Calculated properties

Ga2Al2As3Sb [R3m]
functional: r²SCAN
calculated E_g (direct): 0.324 eV

rhombohedral C1 N1 Na1 O1 [R3m, no. 160]
functional: DD-RSH-CAM
calculated E_g (direct): 9.132 eV

monoclinic Ag1 Sc1 Se1 Te1 [P2/m, no. 10]
functional: r²SCAN
calculated E_g (direct): 0.539 eV

Ge7Se6Te [C2/m]
functional: HSE06
calculated E_g (direct): 0.264 eV

Na2In2S3Te [C2]
functional: M06
calculated E_g (direct): 3.320 eV

cubic Cl1 F1 H8 N2 [F-43m, no. 216], under an applied pressure of 7.5 GPa
functional: PBEsol
calculated E_g (direct): 6.421 eV

monoclinic C4H7BrINTe2 [Cc, no. 9]
functional: HSE06
calculated E_g (direct): 2.775 eV
directionally averaged hole effective mass (harmonic mean): 2.330 m₀

trigonal Ag2 Li1 Rb1 Te2 [P-3m1, no. 164]
functional: PBEsol
calculated E_g (direct): 0.623 eV